Computed values

Calculations on the reaction Zr-O + HCl → Zr-Cl + H-O of one molecule with one Zr-O bond in non-crystalline ZrO2 (unreacted molecule beside one Zr–O bond (2 Å, chosen for a low saddle-point energy), Zr under attack 6-fold coordinated by O, leaving O 2-fold by Zr at 146° to the bond) with r2SCAN+rVV10 (remark: a learned potential made the glass; other bonds change too) yield a net Bader charge of the zirconium atom under attack of 2.63 e, a QTAIM charge of the leaving O atom of -1.33 e, a net atomic charge of the molecule's Cl from Bader analysis of -0.34 e and a QTAIM charge of the transferred H atom of 0.31 e.